We ran RPBE-D3//r2SCAN+rVV10 on EtOH adsorbed on bare rutile SnO2(110) (adsorbed as the whole molecule, 0.78 per square nanometre) (remark: depends on the slab's thickness) and found that its E_ads (negative for stable adsorption) is -1.52 eV.

When 2,4-dimethyl-1,3-pentadiene adsorbed on bare Cu(111) (coverage 1.14 per nm², intact) is calculated with vdW-DF2 (remark: the same calculation in r2SCAN+rVV10 missed its lab check), the E_ads (negative for stable adsorption) is -0.63 eV.

We ran optB88-vdW//rev-vdW-DF2 on H2 adsorbed on Ir(111) precovered with 3.1 acac per nm² (1.61 nm² cell, acac: acetylacetonate) (remark: the same calculation in rev-vdW-DF2 missed its lab check on clean surfaces; an adsorbed state may be short-lived; only a state on top of the layer, and a chemisorbed one may have been missed; it may split as it lands; the layer has a lower arrangement that the search missed; the search may have missed a lower arrangement of the layer) and found that its adsorption energy (negative values indicate binding) is -0.08 eV.

We ran optB88-vdW//rev-vdW-DF2 on Rh(EtCp)(cod) adsorbed on Rh(211) (cod: 1,5-cyclooctadiene) (remark: the same calculation in rev-vdW-DF2 missed its lab check; some starts fell apart, so it may be short-lived) and found that its adsorption energy (negative values indicate binding) is -3.16 eV and its formation energy referenced to solid Rh and gas-phase CH4 and H2 is 11.82 eV.

When NMe3 adsorbed on α-quartz SiO2(0001) with 9.7 geminal silanols per nm² (coverage 0.70 per nm², intact) is calculated with rev-vdW-DF2//r2SCAN+rVV10 (remark: the same calculation in r2SCAN+rVV10 missed its lab check), the E_ads (negative for stable adsorption) is -0.74 eV.

We ran optB88-vdW//rev-vdW-DF2 on MoO2I2 adsorbed on Mo(321) (remark: the same calculation in rev-vdW-DF2 missed its lab check) and found that its adsorption energy (negative values indicate binding) is -6.90 eV and its formation energy taking Mo(s), HI(g), H2O(g) and H2(g) as the reference states is -7.81 eV.

We ran ωB97M-V//r2SCAN+rVV10 on GeCl4 adsorbed on hydroxylated α-Al2O3(0001) with 15.3 × 10¹⁴ bridging OH per cm² (adsorbed as the whole molecule, 0.73 per square nanometre) (remark: not checked against measurements) and found that its E_ads (negative for stable adsorption) is -0.53 eV.

We ran ωB97M-V//r2SCAN+rVV10 on HBr adsorbed on hydroxylated monoclinic HfO2(-111), with 2.3 terminal OH and 2.3 bridging OH per nm² (coverage 0.76 per nm², intact) (remark: not checked against measurements; at best metastable, as a reacted form is lower in r2SCAN+rVV10) and found that its E_ads (negative for stable adsorption) is -0.55 eV.

When AlMe3 adsorbed on bare θ-TaN(0001), ending in Ta (adsorbed as the whole molecule, 1.12 per square nanometre) is calculated with vdW-DF2 (remark: the same calculation in r2SCAN+rVV10 missed its lab check; counts from the monomer, though the vapour can be largely dimers; the surface is metastable, as it has a lower form; at best metastable, as a reacted form is lower in r2SCAN+rVV10), the E_ads (negative for stable adsorption) is -1.14 eV.

We ran RPBE-D3//r2SCAN+rVV10 on AlMe2(OiPr) adsorbed on amorphous InGaZnO4 with 6.9 OH per nm² (adsorbed as the whole molecule, 0.86 per square nanometre) (remark: not checked against measurements; one small patch, and a learned potential made the glass; counts from the monomer, though the vapour can be largely dimers; the surface is metastable, as it has a lower form; a bond of the surface opens) and found that its E_ads (negative for stable adsorption) is -2.63 eV.

We ran RPBE//rev-vdW-DF2 on atomic Cl adsorbed on Al-terminated θ-CuAl2(001) precovered with 21.9 Cu per nm² (periodic surface cell of 1.46 square nanometres) (remark: the same calculation in rev-vdW-DF2 missed its lab check on clean surfaces; the surface itself rearranges; the layer rearranges into a lower form than its reference; the layer has a lower arrangement that the search missed; the layer is metastable) and found that its adsorption energy (negative values indicate binding) is -3.37 eV and its change in adsorption energy relative to the clean surface (positive = weaker binding) is 0.21 eV.

When N2 adsorbed on Ni-terminated δ-Ni2Si(100) (axes b < a < c) is calculated with optB88-vdW//rev-vdW-DF2 (remark: the same calculation in rev-vdW-DF2 missed its lab check), the adsorption energy (negative values indicate binding) is -0.88 eV and the formation energy relative to NH3(g) and H2(g) is 0.67 eV.

When CF2 adsorbed on the clean NiSi(010) surface, indexed in the Pnma setting with b shortest (adsorbed as the whole molecule, 0.89 per square nanometre) is calculated with rev-vdW-DF2 (remark: not checked against measurements; the thin slab distorts; the surface is metastable, as it has a lower form; at best metastable, as a reacted form is lower in r2SCAN+rVV10; a bond of the surface opens), the E_ads (negative for stable adsorption) is -2.60 eV.

When the SiF2I2 adsorbate on the Co/Si-terminated CoSi(100) facet is calculated with r2SCAN+rVV10//rev-vdW-DF2 (remark: the same calculation in rev-vdW-DF2 missed its lab check; the slab's lower magnetic state isn't used), the adsorption energy (negative values indicate binding) is -1.40 eV and the E_f (vs. HF(g), SiH4(g), HI(g), H2(g)) is -5.39 eV.

When acetylacetone (enol) adsorbed on TiN(111), with a full layer of O in the places of the next N, and H on one O in three (adsorbed as the whole molecule, 1.08 per square nanometre) is calculated with RPA@PBEsol//r2SCAN+rVV10 (remark: not checked against measurements; an idealized termination), the E_ads (negative for stable adsorption) is -0.90 eV.

We ran rev-vdW-DF2//r2SCAN+rVV10 on SiCl4 adsorbed on bare wurtzite ZnO(10-10) (coverage 0.75 per nm², intact) (remark: not checked against measurements; at best metastable, as a reacted form is lower in r2SCAN+rVV10) and found that its E_ads (negative for stable adsorption) is -0.54 eV.